Q: What does MACE-MPA-0+D3(BJ) (machine-learned potential) give for Cr at the W position (Cr_{W}) (next to 6 S) in W2S3Se in P3m1, No. 156 (1 out of 8)?
A: The ΔE_sub is 1.20 eV.

Task: estimate the PBEsol result for Co substituting for B in LiBO2 in I-42d (1 in 8).
Answer: ΔE_sub 5.79 eV